[B3LYP-D4/C-PCM] the second transition state in the aqueous cleavage of the Si-N bond of Si(OH)3-NHSi(CH3)3 (a cluster model of SiCN) by HF, 3 further explicit waters, etchant at 1 mol/L, associative path; at this point: Si-N breaks: Si–N_LG distance (LG: leaving group) = 2.675 Å, imag. freq. (abs. value) = 84 cm⁻¹
[ωB97X-D3(BJ)] transition state of the gas-phase reaction Si(CH3)2(N(CH3)2)2 + cyclo[NHSiH2NHSiH2] → Si(CH3)2(N(CH3)2)(cyclo[NSiH2NHSiH2]) + HN(CH3)2, singlet path; second reactant: a molecular model of a silazane ring of two Si; surface modeled: silicon nitride: distance between the Si and N atoms of the bond being broken = 1.91 Å, Mayer bond order for the Si-N bond being cleaved = 0.71, distance between the H and N atoms of the bond being broken = 1.64 Å, Mayer bond order for the H-N bond being cleaved = 0.19, r_Si–N (forming bond) = 2.44 Å, Mayer bond index for the forming Si-N bond = 0.33
[B3LYP-D4/C-PCM] intermediate 2 of the Si(NHSiH3)2(OH)-NHSiH3 + H2SO4 reaction (Si–N cleavage, aqueous, silicon nitride cluster model), 3 further explicit waters, etchant at 1 mol/L, its parts already together, associative path; at this point: adduct: Si–N_LG distance (LG: leaving group) = 2.024 Å
[B3LYP-D4/C-PCM] TS2 structure for aqueous-phase Si–N scission of Si(CH3)(OH)2-NHSiH3 (a molecular model of SiCN) by the OH⁻ anion, 3 further explicit waters, etchant at 1 mol/L, associative path; at this point: Si-N breaks and H transfer: Si–N_LG distance (LG: leaving group) = 1.980 Å, imag. freq. (abs. value) = 1087 cm⁻¹
[B3LYP-D4/C-PCM] sixth transition state in the aqueous cleavage of the Si-N bond of SiH(NH2)2-NHSiH3 (a cluster model of hydrogen-rich nitride or polysilazane) by water (helped by H3PO4), 3 further explicit waters, etchant at 1 mol/L, associative path; at this point: H transfer: Si–N_LG distance (LG: leaving group) = 1.808 Å, imag. freq. (abs. value) = 545 cm⁻¹
[B3LYP-D4/C-PCM] intermediate in the aqueous cleavage of the Si-N bond of Si(OH)3-NHSiH3 (a cluster model of silicon nitride) by HF with H3O⁺, 3 further explicit waters, etchant at 1 mol/L, its parts already together, associative path; at this point: adduct: Si–N_LG distance (LG: leaving group) = 1.958 Å, internuclear separation R(Si–F) of the new bond = 1.700 Å, bond angle between the newly attached and departing groups = 179 deg
[B3LYP-D4/C-PCM] second intermediate in the aqueous cleavage of the Si-N bond of SiF3-NHSiH3 (a cluster model of silicon nitride) by water (helped by H2PO4⁻), 3 further explicit waters, etchant at 1 mol/L, associative path; at this point: adduct: Si–N_LG distance (LG: leaving group) = 1.938 Å, internuclear separation R(Si–O) of the new bond = 1.648 Å, bond angle between the newly attached and departing groups = 86 deg
[B3LYP-D4/C-PCM] third intermediate in the aqueous cleavage of the Si-N bond of Si(NH2)2F-NHSiH3 (a cluster model of silicon nitride) by HF, 2 further explicit waters, etchant at 1 mol/L, associative path; at this point: adduct: Si–N_LG distance (LG: leaving group) = 1.921 Å, internuclear separation R(Si–O) of the new bond = 1.724 Å, bond angle between the newly attached and departing groups = 93 deg
[B3LYP-D4/C-PCM] the first transition state in the aqueous cleavage of the Si-N bond of Si(OH)-NH at a corner of the cage Si4(NH)6, whose other corners bear H (a cluster model of silicon nitride) by F⁻, 3 further explicit waters, etchant at 1 mol/L, associative path; at this point: Si-F forms: Si–N_LG distance (LG: leaving group) = 1.794 Å, imag. freq. (abs. value) = 155 cm⁻¹, length of the partially formed Si-F bond = 2.242 Å, ∠(incoming group···central atom–leaving group) = 176 deg
[B3LYP-D4/C-PCM] first intermediate of Si-N bond cleavage by H3PO4 in the silicon nitride cluster model Si(NH2)3-NHSiH3 in water, 3 further explicit waters, etchant at 1 mol/L, associative path; at this point: adduct: Si–N_LG distance (LG: leaving group) = 1.743 Å, internuclear separation R(Si–O) of the new bond = 1.801 Å, bond angle between the newly attached and departing groups = 89 deg
[B3LYP-D4/C-PCM] TS3 of the aqueous Si(NH2)2F-N(SiH3)2 + H2O reaction assisted by H3PO4 (Si–N cleavage, cluster model of SiN_x), 3 further explicit waters, etchant at 1 mol/L, associative path; at this point: H transfer: Si–N_LG distance (LG: leaving group) = 1.739 Å, imag. freq. (abs. value) = 182 cm⁻¹
[B3LYP-D4/C-PCM] TS2 of aqueous Si-N scission by OH⁻ (silicon nitride modeled as the cluster Si(NH2)2F-NHSiH3), 4 further explicit waters, etchant at 1 mol/L, associative path; at this point: H transfer: Si–N_LG distance (LG: leaving group) = 1.932 Å, imag. freq. (abs. value) = 996 cm⁻¹
[B3LYP-D4/C-PCM] second transition state in the aqueous cleavage of the Si-N bond of Si(NH2)2F-NHSiH3 (a cluster model of silicon nitride) by water (helped by F⁻), 3 further explicit waters, etchant at 1 mol/L, associative path; at this point: 2 H transfers: Si–N_LG distance (LG: leaving group) = 1.745 Å, imag. freq. (abs. value) = 324 cm⁻¹
[B3LYP-D4/C-PCM] first transition structure in the reaction where the NH2O⁻ anion cleaves the Si–N bond of Si(NHSiH3)2F–NHSiH3 (a molecular model of silicon nitride) in water, 3 further explicit waters, etchant at 1 mol/L, associative path; at this point: Si-O forms (remark: the vibrations don't confirm a saddle): Si–N_LG distance (LG: leaving group) = 1.703 Å, imag. freq. (abs. value) = 23 cm⁻¹, length of the partially formed Si-O bond = 2.969 Å, ∠(incoming group···central atom–leaving group) = 76 deg
[B3LYP-D4/C-PCM] second transition state in the aqueous cleavage of the Si-N bond of Si(NH2)3-NHSiF3 (a cluster model of silicon nitride) by F⁻, 3 further explicit waters, etchant at 1 mol/L, associative path; at this point: Si-N breaks: Si–N_LG distance (LG: leaving group) = 3.264 Å, imag. freq. (abs. value) = 52 cm⁻¹
[B3LYP-D4/C-PCM] fourth transition state in the aqueous cleavage of the Si-N bond of SiF2-NH in the ring SiF2NH(SiH2NH)2 (a cluster model of silicon nitride) by water, 3 further explicit waters, in pure water, associative path; at this point: Si-N breaks: Si–N_LG distance (LG: leaving group) = 2.443 Å, imag. freq. (abs. value) = 155 cm⁻¹
[B3LYP-D4/C-PCM] the second transition state in the aqueous cleavage of the Si-N bond of Si(NHSiH3)2F-NHSiH3 (a cluster model of silicon nitride) by water (helped by F⁻), 3 further explicit waters, etchant at 1 mol/L, associative path; at this point: 2 H transfers: Si–N_LG distance (LG: leaving group) = 1.818 Å, imag. freq. (abs. value) = 1004 cm⁻¹
[B3LYP-D4/C-PCM] the first transition state in the aqueous cleavage of the Si-N bond of Si(NH2)2(OH)-N(SiH3)2 (a cluster model of silicon nitride) by HF with H3O⁺, 3 further explicit waters, etchant at 1 mol/L, its parts already together, associative path; at this point: Si-F forms and H transfer: Si–N_LG distance (LG: leaving group) = 1.717 Å, imag. freq. (abs. value) = 159 cm⁻¹, length of the partially formed Si-F bond = 2.391 Å, ∠(incoming group···central atom–leaving group) = 86 deg
[B3LYP-D4/C-PCM] third intermediate in the aqueous cleavage of the Si-N bond of SiF3-NHSiH3 (a cluster model of silicon nitride) by water (helped by H2SO4), 3 further explicit waters, etchant at 1 mol/L, its parts already together, associative path; at this point: adduct: Si–N_LG distance (LG: leaving group) = 1.925 Å
[B3LYP-D4/C-PCM] first transition state in the aqueous cleavage of the Si-N bond of SiH-NH at a corner of the cage Si4(NH)6, whose other corners bear H (a cluster model of silicon nitride) by HF, 3 further explicit waters, etchant at 1 mol/L, associative path; at this point: Si-F forms: Si–N_LG distance (LG: leaving group) = 1.891 Å, imag. freq. (abs. value) = 132 cm⁻¹, length of the partially formed Si-F bond = 2.272 Å, ∠(incoming group···central atom–leaving group) = 77 deg
[B3LYP-D4/C-PCM] second intermediate in the aqueous cleavage of the Si-N bond of Si(NH2)3-NH2 (a cluster model of silicon nitride) by HF2⁻ with NH4⁺, 3 further explicit waters, etchant at 1 mol/L, its parts already together, associative path; at this point: adduct: Si–N_LG distance (LG: leaving group) = 1.973 Å, internuclear separation R(Si–F) of the new bond = 1.705 Å, bond angle between the newly attached and departing groups = 175 deg
[B3LYP-D4/C-PCM] intermediate in the aqueous cleavage of the Si-N bond of Si(OH)3-NH2 (a cluster model of silicon nitride) by HF with acetic acid, 3 further explicit waters, etchant at 1 mol/L, its parts already together, associative path; at this point: adduct: Si–N_LG distance (LG: leaving group) = 1.940 Å, internuclear separation R(Si–F) of the new bond = 1.709 Å, bond angle between the newly attached and departing groups = 178 deg
[B3LYP-D4/C-PCM] third intermediate in the aqueous cleavage of the Si-N bond of Si(NH2)2(OH)-NHSiH3 (a cluster model of silicon nitride) by H2SO4, 3 further explicit waters, etchant at 1 mol/L, its parts already together, associative path; at this point: adduct: Si–N_LG distance (LG: leaving group) = 1.727 Å
[B3LYP-D4/C-PCM] the first intermediate in the aqueous cleavage of the Si-N bond of Si(NH2)2-NH in the ring Si(NH2)2NH(SiH2NH) (a cluster model of silicon nitride) by HF, 3 further explicit waters, etchant at 1 mol/L, associative path; at this point: adduct: Si–N_LG distance (LG: leaving group) = 1.845 Å, internuclear separation R(Si–F) of the new bond = 1.660 Å, bond angle between the newly attached and departing groups = 96 deg